Computed values

## hydroxyl-covered monoclinic ZrO₂(1̄11) with a bridging OH density of 4.5 × 10¹⁴ cm⁻², surface Zr atom (bonded to H and 6 O; 1.3 Å below the adsorbate-free surface's top heavy atom) beside the adsorbed product of the step O-Zr(C5H5)(NMe2)2* → O-ZrH(C5H5)(NMe2)* + MeN=CH2 (earlier: ZrCp(NMe2)3 binds at O-H and loses NMe2 as HNMe2), coverage 0.75 per nm²
HSE06 ΔSCF on r2SCAN+rVV10 geometries results
remark: its lab check passed, but had no case like this; the product may have lower forms; less sure for a transition metal in a compound
ΔBE(Zr 3d5/2) vs. the substrate peak: 0.03 eV

## clean β-Si₃N₄(0001) surface, Zr atom (bonded to 4 N, and to 3 N of the surface) of intact adsorbed Zr(NEtMe)4, coverage 0.67 per nm²
r2SCAN ΔSCF on r2SCAN+rVV10 geometries results
remark: not checked against measurements; the surface is metastable, as it has a lower form; partly dissociated, with a bond stretched by over 18%; less sure for a transition metal in a compound
core-level Zr 3d5/2 binding-energy shift (relative to Zr bonded to 4 N in gaseous Zr(NEtMe)4): 1.96 eV
initial-state part of the Zr 3d5/2 shift (relative to Zr bonded to 4 N in gaseous Zr(NEtMe)4): 3.26 eV
final-state (screening) part of the Zr 3d5/2 shift (relative to Zr bonded to 4 N in gaseous Zr(NEtMe)4): -1.30 eV

## clean GaAs(110) surface, Zr atom (bonded to 4 N, and to As of the surface) of intact adsorbed Zr(NMe2)4, coverage 0.74 per nm²
HSE06 ΔSCF on r2SCAN+rVV10 geometries results
remark: not checked against measurements; less sure, as electrons probably drifted into a level that the hole pulls down; less sure for a transition metal in a compound
Zr 3d5/2 BE shift from Zr bonded to 4 N in gaseous Zr(NMe2)4: 0.67 eV

## (1̄11) face of monoclinic-phase HfO₂ hydroxylated to 2.3 terminal and 2.3 bridging OH nm⁻² with 2.3 coadsorbed H₂O nm⁻², Zr atom (in C9H17N2Zr; bonded to 2 N and 5 C, and to 2 O of the surface) of the adsorbed product of the step O-H* + ZrCp(NMe2)3 → O-Zr(C5H5)(NMe2)2* + HNMe2, coverage 0.76 per nm²
HSE06 ΔSCF on r2SCAN+rVV10 geometries results
remark: not checked against measurements; the product may have lower forms; less sure for a transition metal in a compound
ΔEB(Zr 3d5/2) referenced to Zr bonded to 3 N and 5 C in gas-phase CpZr(NMe2)3: 0.04 eV

## hydroxylated wurtzite ZnO(101̄0) with 3.0 on-top OH, 3.0 μ-OH and 3.0 H₂O per square nanometre, Zr atom (in C6H18N3Zr; bonded to 3 N, and to 2 O of the surface) of the adsorbed product of the step O-H* + Zr(NMe2)4 → O-Zr(NMe2)3* + HNMe2, coverage 0.75 per nm²
HSE06 ΔSCF on r2SCAN+rVV10 geometries results
remark: not checked against measurements; the product may have lower forms; less sure for a transition metal in a compound
Zr 3d5/2 BE shift from Zr bonded to 4 N in gaseous Zr(NMe2)4: -0.08 eV

## amorphous SiO2 with 4.1 OH per nm², Zr atom (in C5H5Zr; bonded to 5 C, and to 3 O of the surface) of the adsorbed product of the step O-H* + (O)2Zr(C5H5)(NMe2)* → (O)3Zr(C5H5)* + HNMe2 (earlier: ZrCp(NMe2)3 binds at O-H and loses NMe2 as HNMe2, then the grafted group loses NMe2 as HNMe2 to another O-H), coverage 0.69 per nm²
PBEsol ΔSCF on r2SCAN+rVV10 geometries results
remark: not checked against measurements; one small patch, and a learned potential made the glass; the surface is metastable, as it has a lower form; the product may have lower forms; less sure for a transition metal in a compound
ΔEB(Zr 3d5/2) referenced to Zr bonded to 3 N and 5 C in gas-phase CpZr(NMe2)3: 2.40 eV